DFT results

According to r2SCAN-D4//ωB97X-D3(BJ), the gas-phase dissociative electron attachment e⁻ + SnMe3(dmp) → SnMe3⁻ + dmp (dmp: 3-dimethylaminopropyl) (remark: not checked against measurements) has a thermodynamic threshold (T = 0 K) of 1.09 eV.
According to PBE0-D3(BJ)//ωB97X-D3(BJ), the gas-phase dissociative electron attachment e⁻ + ScCl3(NH3) → ScCl2(NH3) + Cl⁻ (remark: not checked against measurements) has a thermodynamic threshold (T = 0 K) of 1.71 eV.
At the r2SCAN-D4//ωB97X-D3(BJ) level, dissociative electron attachment to gas-phase GeCl₃(OAc) producing GeCl₃⁻ and OAc (remark: not checked against measurements) shows a thermodynamic threshold (T = 0 K) of -0.40 eV.
According to ωB97M-V//ωB97X-D3(BJ), the gas-phase dissociative electron attachment e⁻ + AlMe(NEt2) → Al(NEt2) + CH3⁻ (remark: not checked against measurements) has a thermodynamic threshold (T = 0 K) of 1.49 eV.
At the B2GP-PLYP-D3(BJ)//ωB97X-D3(BJ) level, the ion-pair process e⁻ + W(CO)₃(PH₃) → [W(CO)₃]⁻ + [PH₃]⁺ + e⁻ (gas phase) (remark: not checked against measurements) shows a thermodynamic threshold (T = 0 K) of 9.56 eV.
At the ωB97M-V//ωB97X-D3(BJ) level, the gas-phase dissociative ionization e⁻ + LiI → Li⁺ + I + 2 e⁻ (remark: not checked against measurements) shows a thermodynamic threshold (T = 0 K) of 8.84 eV.
At the CCSD(T)//ωB97X-D3(BJ) level, the gas-phase dissociative electron attachment e⁻ + InMeEt → InMe⁻ + C2H5 (remark: not checked against measurements) shows a thermodynamic threshold (T = 0 K) of 0.69 eV.
At the r2SCAN-D4//ωB97X-D3(BJ) level, the gas-phase dissociative ionization e⁻ + Ru(PhEt)(chd) → Ru(chd) + PhEt⁺ + 2 e⁻ (PhEt: ethylbenzene, chd: 1,3-cyclohexadiene) (remark: not checked against measurements) shows a thermodynamic threshold (T = 0 K) of 11.66 eV.
At the B2GP-PLYP-D3(BJ)//ωB97X-D3(BJ) level, dissociative electron attachment to gas-phase YI₂(OH) producing YI₂⁻ and OH (remark: not checked against measurements) shows a thermodynamic threshold (T = 0 K) of 3.78 eV.
At the B2GP-PLYP-D3(BJ)//ωB97X-D3(BJ) level, the gas-phase dissociative ionization e⁻ + InHFCl → InFCl⁺ + H + 2 e⁻ (remark: not checked against measurements) shows a thermodynamic threshold (T = 0 K) of 11.32 eV.
At the r2SCAN-D4//ωB97X-D3(BJ) level, the gas-phase ion-pair formation e⁻ + SiEt(OMe)2 → SiEt(OMe)⁺ + OCH3⁻ + e⁻ (remark: not checked against measurements) shows a thermodynamic threshold (T = 0 K) of 9.51 eV.
At the ωB97M-V//ωB97X-D3(BJ) level, the gas-phase ion-pair formation e⁻ + CH2OMe → CH3OCH⁺ + H⁻ + e⁻ (parent molecule: methoxymethyl radical) (remark: not checked against measurements) shows a thermodynamic threshold (T = 0 K) of 10.87 eV.
According to B2GP-PLYP-D3(BJ)//ωB97X-D3(BJ), the gas-phase DI channel e⁻ + OsO₃F → 2e⁻ + OsO₂F⁺ + O (remark: not checked against measurements) has a thermodynamic threshold (T = 0 K) of 13.84 eV.
According to ωB97M-V//ωB97X-D3(BJ), the gas-phase dissociative ionization e⁻ + WCl2Br2 → WCl2Br⁺ + Br + 2 e⁻ (remark: not checked against measurements; a ground state's spin is unsure) has a thermodynamic threshold (T = 0 K) of 11.34 eV.
According to ωB97M-V//ωB97X-D3(BJ), the gas-phase dissociative ionization e⁻ + WOCl2 → WCl2⁺ + O + 2 e⁻ (remark: not checked against measurements; a ground state's spin is unsure) has a thermodynamic threshold (T = 0 K) of 15.62 eV.
According to B2GP-PLYP-D3(BJ)//ωB97X-D3(BJ), the reaction NbO(OH)₃(g) + e⁻ → NbO(OH)₂(g) + OH⁻(g) (remark: not checked against measurements) has a thermodynamic threshold (T = 0 K) of 3.40 eV.